DFT results

## Si-doped t-ZrO2 (P42/nmc, 6.25% Si on cation sites), in-plane cell vectors of the polar phase's (111) plane scaled by -1% biaxial strain, own orientation of lowest energy, one special quasi-random Zr30Si2O64 cell
DFT (PBEsol) results
remark: not checked against measurements
average ion-clamped dielectric constant ε∞: 5.42

## second transition state in the aqueous oxidation of the Si-Si bond of Si(OH)3-SiH2OH (a cluster model of silicon) by HO2⁻, 3 further explicit waters, etchant at 1 mol/L, multistep oxidation; at this point: Si-O forms and Si-O breaks
B3LYP-D4/C-PCM results
Si–Si(leaving group) distance: 2.321 angstrom
modulus of the imaginary frequency ωi: 91 cm^-1
d(Si–O) of the forming bond: 2.278 angstrom
∠(forming bond, bond to LG): 70 degrees

## amorphous InGaO_x (In/Ga = 2/1), In atom (bonded to 6 O at 2.09 to 2.34 Å), undefected host, quenched structure no. 1
r2SCAN with semicore states results
remark: such values missed their lab check, which had only other elements; a learned potential made the glass
¹¹⁵In NMR quadrupolar coupling parameter C_Q: -155 MHz

## bare TiN(100), reaction butanal → C4H8O* (in which its C bonds to the surface's N), 1.16 nm² cell, gas at 10 Pa
transition-state theory on rev-vdW-DF2//r2SCAN+rVV10 results
remark: this method missed its lab check on sticking probabilities; the path was followed in a higher electronic state; the product can fall back, so it assumes a further step that takes 1 s; with estimated vibrations
log10 of the net rate per site in s⁻¹ at 150 °C, ignoring competing reactions: -2.6
log10 of the net rate per site in s⁻¹ at 250 °C, ignoring competing reactions: -4.7
log10 of the net rate per site in s⁻¹ at 350 °C, ignoring competing reactions: -6.2
log10 of the net rate per site in s⁻¹ at 450 °C, ignoring competing reactions: -7.2

## V + In system (two neutral atoms in free space), lowest-energy spin-unrestricted solution found
scalar-relativistic ωB97M-V results
remark: unlike r2SCAN's
Nα − Nβ at R = 0.4 Å: 0.00
Nα − Nβ at R = 0.45 Å: 0.00
Nα − Nβ at R = 1.1 Å: 2
Nα − Nβ at R = 1.2 Å: 2
Nα − Nβ at R = 1.3 Å: 2
Nα − Nβ at R = 1.4 Å: 2

## amorphous In-Ga-Zn oxide (In:Ga:Zn = 1:1:2), O atom (bonded to 1 In, 1 Ga and 1 Zn at 1.84 to 2.08 Å), defect-free, quenched sample 4
LAK on r2SCAN geometries results
remark: such values missed their lab check; a learned potential made the glass
nuclear quadrupole coupling constant C_Q of ¹⁷O: 3.71 MHz

## H/Si(001)-(2×1), H-covered everywhere but the reaction site, reaction GeH3* + H* → GeH2* + H2(g) (elimination from an adsorbed fragment; the group's H leaves with the other site's H, and its Ge atom bonds to that site) at the two atoms of one dimer (Si-GeH3 and Si-H), surface cell area 2.36 nm²
rev-vdW-DF2//r2SCAN+rVV10 results
remark: not checked against measurements
ΔE_rxn (separated products): 1.19 eV
ΔEr to the adsorbed product state, prior to desorption: 1.13 eV
desorption energy of the gaseous product: 0.06 eV

## polar orthorhombic (Pca21) HfO2 with Y on 3.12% of the cation sites and Nb on 3.12% of the cation sites, stress-free, one quasi-random Hf30YNbO64 cell, uniform polarization reversal with oxygen crossing the cation planes, through Pbcm
DFT (LDA) results
remark: not checked against measurements
ferroelectric switching barrier: 158.1 meV per formula unit
total energy change on polarization reversal with the dopant configuration frozen: 0.3 meV per formula unit
switched charge density along c divided by two (Ps): 67.3 μC cm⁻²

## reconstructed clean β-Ga2O3(010) surface after adsorption of 14.6 H/nm², surface unit cell of 1.37 nm²
r2SCAN+rVV10 results
remark: a rebuilt layer, which a real surface needn't reach; from a provisional projection
mean ICOHP of the intact Ga–O back bonds before modification, for surface Ga bonded to 1 H of the added atoms: -5.02 eV
mean ICOHP of remaining gallium–oxygen back bonds after the modification at surface Ga attached to 1 added H: -5.19 eV

## missing oxygen atom in amorphous In-Zn oxide with an In-to-Zn atomic ratio of 1:5, 150-atom cell, configuration 3
HSE06 (relaxed in HSE06) + transition-state theory with r2SCAN prefactors results
remark: a learned potential made the glass; not checked against measurements; corrected for the glass's own relaxation; a lower path may be missing
log10 diffusion coefficient (cm²/s) of the defect with charge +2 at T = 100 °C: -17.3
log10 diffusion coefficient (cm²/s) of the defect with charge +2 at T = 200 °C: -13.9
log10 diffusion coefficient (cm²/s) of the defect with charge +2 at T = 300 °C: -11.8
log10 diffusion coefficient (cm²/s) of the defect with charge +2 at T = 400 °C: -10.3

## adsorbate-free W(100), one impact of a neutral 8 eV He atom, incident along the normal, on a line that passes 1.65 Å from W at the top and 1.80 Å from W at the top, slab at 0 K
r2SCAN molecular dynamics results
remark: not checked against measurements; one trajectory, not a mean
exit energy of the reflected He: 7.28 eV
final-to-initial energy ratio of scattered He: 90.9 %
angle between the outgoing direction of the reflected He and the surface normal: 26 degrees
change in flight direction of the He projectile on reflection: 154 degrees

## reaction Ru(EtCp)(dmpd)* + O* → Ru(CH3C(CH)CHC(CH2)CH3)(EtCp)* + OH* on Ru(0001), dmpd: 2,4-dimethylpentadienyl
rev-vdW-DF2 results
remark: this method missed its lab check; an adsorbed state has a lower form, perhaps behind a barrier
reaction barrier referenced to the separately adsorbed reactants: 1.08 eV

## zero-bias MIM junction of FE Hf0.5Zr0.5O2(111) (Pca2_1) with Ru(0001) on both sides, 6 cation planes thick, ordered alloy, hcp Ru strained to fit the film, abrupt single-domain model, polarization counted from cubic fluorite, with 1/2 O added and 1/2 H added for each outermost cation at its top interface, polarized away from the top interface
r2SCAN+rVV10 results
remark: not checked against measurements
Ez in the film (+z along the out-of-plane polarization): -1.7 MV/cm

## Mg_Al complexed with Hf_Al at the (21-30) wall between 180° domains in wurtzite-structured AlN, stepped IDB* (a kink each 2½ cells), propagating through movement of those kinks, net defect charge 0, defect coordinates (0.333, 0.667, 0) and (-0.333, 0.333, -0.5) referred to the cell of the nonpolar parent phase, one defect in each 82 Å² of wall
HSE06 on r2SCAN+rVV10 geometries results
remark: not checked against measurements
overall barrier to wall passage through the defect, lower-barrier direction: 1.107 eV
maximum cumulative energy rise as the domain wall passes the defect, harder direction: 1.238 eV
domain-wall propagation barrier in the absence of the defect, at equal wall area: 1.011 eV

## adsorbate-free Mo(110) surface, ordered monolayer of the amine C10H6F17N (R-NH2 → RNH2*, R = 1H,1H,2H,2H-perfluorodecyl), grafting density 3.58 molecules/nm², 1 per simulation cell
rev-vdW-DF2 results
remark: this kind of calculation missed its lab check; such tilts were far too large
chain tilt angle from the surface normal: 29 degrees

## OH/NH-covered β-Si3N4(0001), with 6.0 OH nm⁻² and 6.0 NH nm⁻², reaction O-[C4H12NSi]* + MoO2Cl2 → O-MoOCl2(O[C4H12NSi])* at a full inhibitor layer of bis(dimethylamino)dimethylsilane (bound by SiMe2(NMe2)2 + H* → SiC4H12N* + C2H7N; 2.0 per nm²), surface cell area 1.50 nm², p = 10 Pa
transition-state theory on optB88-vdW//r2SCAN+rVV10 results
remark: not checked against measurements; from a constrained structure, not a true saddle; the slab has a lower form; with estimated vibrations
log10(k/s⁻¹) from the adsorbed state at 400 °C: -5.0

## amorphous In-Ga-Zn oxide (In:Ga:Zn = 1:1:4), O atom (bonded to 1 Ga and 3 Zn; 3.53 Å from the defect) at interstitial H (charge -1; as H on metal; nearest metals Zn at 1.7 Å, Zn at 1.8 Å, Zn at 2.4 Å, Zn at 2.6 Å and Zn at 2.6 Å)
HSE06 on r2SCAN geometries results
remark: such values missed their lab check; a learned potential made the glass; usually not the lowest form at this charge
nuclear quadrupole coupling constant C_Q of ¹⁷O: -2.57 MHz

## otherwise bare Si(001)-(2×1) with one C atom immediately beneath the site, reaction SiH2Cl* → SiHCl* + H* (decomposition of an adsorbed fragment; the group's H moves to a surface Si atom that is three or more bonds from its site, and its Si atom bonds to a surface Si atom that is two bonds from its site) at the two atoms of one dimer (Si-SiH2Cl and Si-Cl), surface cell area 2.36 nm²
rev-vdW-DF2//r2SCAN+rVV10 results
remark: r2SCAN+rVV10 missed its lab check on barriers; other bonds change too
Ea,rev: 1.92 eV

## C (carbon) in Fd-3m, interstitial He atom at an intrinsic stacking fault (ISF) on (111), charge state 0, relative to its most stable bulk site
HSE06 on r2SCAN geometries (VASP) results
remark: not checked against measurements
E_seg (1.0 Å from the fault midplane, coordinated by 6 C): -1.432 eV

## amorphous form of InGaZnO4, O atom (bonded to 2 Ga and 2 Zn; 2.83 Å from the defect) at an O vacancy (charge 0; the missing O was bonded to 1 In and 2 Ga; nearest metals Ga at 1.6 Å, Ga at 1.8 Å, In at 2.3 Å, Zn at 2.9 Å and Zn at 3.0 Å)
HSE06 on r2SCAN geometries results
remark: such values missed their lab check; a learned potential made the glass
nuclear quadrupole coupling constant C_Q of ¹⁷O: -3.40 MHz

## O vacancy occupied by two H in amorphous In-Ga-Zn oxide with In:Ga:Zn = 3:1:2, mean value over the sites
HISS results
remark: a learned potential made the glass; not checked against measurements
ΔE per H for filling the vacancy from H2(g), q = 0 (empty) → 0 (filled), EF = E_CBM (negative = favorable): 0.25 eV
ΔE per H for filling the vacancy from H2(g), q = +2 (empty) → 0 (filled), EF = E_CBM (negative = favorable): -0.06 eV

## cleavage of the AlH2–H2O bond in gas-phase AlH2(OH2)
PBE0-D3(BJ)//ωB97X-D3(BJ) results
remark: not checked against measurements
BDE at 0 K: 0.63 eV

## Cl at the Σ11 [1-10] symmetric tilt grain boundary with (113) boundary plane in fcc Ir, substitutional at Ir site, 1.17 solute atoms/nm²
DFT (r2SCAN) results
minimum Cl-Ir distance: 2.26 angstrom
Bader charge of the Cl solute: -0.33 e
increase in normal expansion over the pure, solute-free grain boundary: 0.02 angstrom

## perovskite polymorph of SrTiO3, P-1 film in (111) orientation, strained -2% along both in-plane directions, a ≤ b ≤ c in the pseudocubic basis
DFT (LDA) results
remark: the same calculation in PBEsol on the r2SCAN+rVV10 structure missed its lab check
optical dielectric constant along the a axis: 6.30
ε∞ along b: 6.32
high-frequency dielectric constant along c: 6.30

## initially clean GaAs(110) after adsorption of 11.8 Cl atoms per nm², surface unit cell of 1.35 nm²
RPBE//r2SCAN+rVV10 results
remark: a rebuilt layer, which a real surface needn't reach; r2SCAN+rVV10 missed its lab check on level shifts
vacuum level offset between the modified and unmodified surfaces (modified minus unmodified), referenced to the bulk-like region of the slab: 1.32 eV

## the reaction Ru(CH3C(O)CC(CH3)O)(acac)(CO)2* → Ru(acac)(CO)2* + CH3C(O)CC(CH3)O* on Ru/Si-terminated CsCl-type RuSi(110), acac: acetylacetonate
RPBE//rev-vdW-DF2 results
activation energy from the adsorbed reactant: 0.13 eV

## NiAl (nickel monoaluminide) in Pm-3m, Au solute, chemical potentials bounded by the elemental phases or spontaneous vacancy formation, competing compounds not considered
optB86b-vdW on r2SCAN geometries results
remark: the same calculation in r2SCAN missed its lab check
Ni-rich equilibrium activation enthalpy of diffusion via V_Al, with its most stable site as the zero of energy: 2.92 eV
activation energy for Al-vacancy-mediated diffusion at equilibrium under Al-rich conditions, referenced to the most stable site: 5.02 eV

## unsupported (111) nanosheet comprising 2 cationic layers of m-ZrO2 (P21/c), 49 Å² surface cell, 4 H2O added to each of the top and bottom faces
r2SCAN on r2SCAN+rVV10 geometries results
remark: not checked against measurements
excess energy over the bulk monoclinic (P21/c) polymorph and free H2O molecules at 0 K: -150.9 meV per cation

## 7-layer stack of H-MoTe2 in AbA BcB CaC AbA BcB CaC AbA stacking, stacking notation starts at the bottom, capitals mark anions
rev-vdW-DF2 with spin-orbit coupling results
remark: not checked against measurements
fraction of the CBM probability density in layer 4 from the bottom: 7 %
fraction of the CBM probability density in layer 5 from the bottom: 2 %
fraction of the CBM probability density in layer 6 from the bottom: 0.00 %
fraction of the CBM probability density in layer 7 from the bottom: 0.00 %

## gas-phase ion-pair formation e⁻ + MoCl2(NCMe) → MoCl(NCMe)⁺ + Cl⁻ + e⁻, NCMe: acetonitrile
B2GP-PLYP-D3(BJ)//ωB97X-D3(BJ) results
remark: not checked against measurements
thermochemical threshold at 0 K: 7.59 eV

## reaction HMe-amd* → Me-amd* + H* on Al-terminated θ-CuAl2(001), HMe-amd: N,N'-dimethylacetamidine, Me-amd: N,N'-dimethylacetamidinate
r2SCAN+rVV10//rev-vdW-DF2 results
remark: the same calculation in rev-vdW-DF2 missed its lab check
activation energy from the adsorbed reactant: 1.09 eV
ETS − E(gas-phase reactant): -1.23 eV

## a single F adatom on Cu(110)
r2SCAN+rVV10 results
shortest adatom–Cu bond length at the global-minimum site: 1.93 angstrom
had at the global-minimum site (zero at the clean surface's outermost atom): 1.55 angstrom
Bader charge in the ground-state adsorption site: -0.72 e
adatom local spin magnetic moment, magnitude, by Hirshfeld analysis at the energetically most favorable site: 0.00 Bohr magnetons